DFT results

When rocksalt tin monoarsenide is calculated with PBEsol + SOC, the resistivity rise at 300 K is 0.35 % per K, the resistivity at 77 K is 1.4 μΩ cm, the resistivity of 8nm wire along best of three axes at 300 K is 14 μΩ cm, the current weighted mean free path at 300 K is 12 nm, the Drude lifetime at 300 K is 8.1 fs and the electronic thermal conductivity by Wiedemann Franz at 300 K is 95 W/(m K).
When holes in CaBiCuS3 [P21/m] is calculated with HSE06 + SOC, the Seebeck coefficient at 900 K (doping 1e+18 per cm³) is 644 μV/K, the Seebeck coefficient at 900 K (doping 1e+19 per cm³) is 499 μV/K, the Seebeck coefficient at 900 K (doping 1e+20 per cm³) is 300 μV/K and the Seebeck coefficient at 900 K (doping 1e+21 per cm³) is 100 μV/K.
When holes in the valence band of YPSe3S [P-1, no. 2] is calculated with r2SCAN + SOC, the highest power factor over relaxation time (300 K) is 11 ×10¹⁰ W/(m K² s), the highest power factor over relaxation time (600 K) is 25 ×10¹⁰ W/(m K² s) and the highest power factor over relaxation time (900 K) is 35 ×10¹⁰ W/(m K² s).
When GeSi7O16 [P3121] is calculated with r2SCAN meta-GGA, the thermal pressure at 300 K (a) is 0.91 MPa/K, the thermal pressure at 300 K (b) is 0.91 MPa/K and the thermal pressure at 300 K (c) is 0.63 MPa/K.
When Ca2NbN3 [Cmc21] is calculated with r2SCAN meta-GGA, the mean phonon frequency (Ca) is 228 cm-1, the mean phonon frequency (Nb) is 259 cm-1 and the mean phonon frequency (N) is 480 cm-1.
When LaMgCuP2 [P3m1, no. 156] is calculated with r2SCAN meta-GGA, the vibrational free energy (50 K) is 36 meV/atom, the vibrational free energy (100 K) is 33 meV/atom, the vibrational free energy (200 K) is 15 meV/atom, the vibrational free energy (298 K) is -12 meV/atom, the vibrational free energy (600 K) is -138 meV/atom and the vibrational free energy (1000 K) is -364 meV/atom.
We ran r2SCAN meta-GGA on BaMnO2Se [Cmcm, no. 63] (remark: without LO-TO splitting) and found that its top optical phonon is 638 cm-1.
When electrons in the conduction band of Sr2Cu2ZrS5 [C2/m, no. 12] is calculated with r2SCAN + SOC (remark: The undoped crystal's own electrons and holes change the coefficient by 10 μV/K or more up to 10¹⁹ per cm³ at 600 K and up to 10²⁰ at 900 K, and the second set's often at heavier doping and lower temperature too. Those values hang on the gap, and on giving electrons and holes the same relaxation time. r2SCAN usually makes a gap too narrow. HSE06 gives these bands a gap of 0.91 eV), the Seebeck coefficient at 900 K (doping 1e+18 per cm³) is -65 μV/K, the Seebeck coefficient at 900 K (doping 1e+19 per cm³) is -109 μV/K, the Seebeck coefficient at 900 K (doping 1e+20 per cm³) is -216 μV/K and the Seebeck coefficient at 900 K (doping 1e+21 per cm³) is -80 μV/K.